Simulation summary

B1 silver chloride(001) surface, 8.2 Å thin film
functional: TPSS
ionization potential: 5.43 eV
experimental value: AgCl (Fm-3m): ionisation energy = 6 eV (photoemission threshold)

B2 CoFe(110) surface (space group Pm-3m), 6.0 Å thin film
functional: PBE
net moment: 2.25 μB per atom

alpha-NaFeO2-type SrHfN2 (space group R-3m), neutral strontium interstitial, vs. pure elements, 28 atoms/cell
functional: PW91
remark: doubtful: it includes the strain energy of another functional's geometry
defect formation energy: 9.05 eV

ZrGa2-type TiAl2, substitutional niobium on the titanium site, 1 out of 12
functional: PBEsol
density of states within about 0.4 eV of the Fermi level: 0.471 states/eV per atom

ZrTiSi2N4O2 (space group P1)
functional: MACE-MPA-0+D3(BJ) (machine-learned potential)
remark: doubtful: the cell and its end members may not have kept one structure
energy of mixing from TiSiN2O and ZrSiN2O in the Cc structure: 4.308 meV/atom

hexagonal close-packed aluminum, neutral vacancy, biaxially strained by -2.4% in the (0001) plane, cell of 36 atoms
functional: PBE
density of states within about 0.4 eV of the Fermi level: 0.382 states/eV per atom

rutile tungsten dioxide(001) surface (space group P42/mnm), 4.1 Å thin film
functional: PET-OMAD-S (machine-learned potential)
surface energy: 2.00 J/m²

Mg3Se2S (space group Cmc21)
functional: PET-MAD-S 1.6 (machine-learned potential)
transverse speed of sound in a polycrystal: 2.479 km/s
elastic Debye temperature: 283.2 K

ScCu3(100) surface (space group I4/mmm), 3.9 Å thin film
functional: LDA
density of states within about 0.2 eV of the Fermi level: 0.754 states/eV per atom

SnSi5Ge5C (space group Cm)
functional: PBEsol
energy of mixing from SnSi5Ge6 and SnSi5C6 in the Cm structure: 91.63 meV/atom

Cr2F3Cl3, substitutional cobalt on the chromium site in a sheet, dopant: Co, 25%
functional: PBE+U
net spin moment of the cell: 13 μB
largest spin moment on one atom: 3.046 μB

tetragonal silicon disulfide (space group I-42d)
functional: SevenNet-l3i5+D3(BJ) (machine-learned potential)
bulk modulus: 28 GPa